Si0.5Ge0.5(100)-(2×1) surface, each dimer atom capped by one H, etch step (*Si)2GeF2 + HF(g) + H2O(g) → (*Si)GeF3 + *SiH + H2O(g) (HF breaking the Ge-Si back bond, with H2O as the proton's relay; once the site has reacted with 1 HF), Ge site, starting bonds (Å): F 1.74, F 1.76, Si 2.39, Si 2.39, cell 1.22 nm² by transition-state theory on HSE06-D3(BJ)//r2SCAN+rVV10 (remark: r2SCAN+rVV10 missed its lab check on barriers; a lower path may exist; one random arrangement of the alloy) => log10(k/s⁻¹) from the adsorbed state at 25 °C -20.8, log10(k/s⁻¹) from the adsorbed state at 250 °C -6.8, log10(k/s⁻¹) from the adsorbed state at 600 °C 0.7
amorphous SiO2 with 4.1 OH per nm², reaction O-H* + SiMe3Cl → O-SiMe2Cl* + CH4 (first ligand exchange), 1.45 nm² cell by transition-state theory on rev-vdW-DF2//r2SCAN+rVV10 (remark: r2SCAN+rVV10 missed its lab check on barriers; one patch of a glass that a learned potential made) => log10(k/s⁻¹) from the adsorbed state at 300 °C -5.3, log10(k/s⁻¹) from the adsorbed state at 400 °C -2.8
otherwise H-covered Si(110), reaction GeH3SiH3(g) → GeH3* + SiH3* (dissociative adsorption) at two bonded surface atoms (bare Si and bare Si), 1.25 nm² cell by transition-state theory on rev-vdW-DF2//r2SCAN+rVV10 (remark: r2SCAN+rVV10 missed its lab check on barriers; a lower path may exist) => log10(k/s⁻¹) from the adsorbed state at 800 °C 9.4, log10(k/s⁻¹) from the adsorbed state at 1000 °C 9.9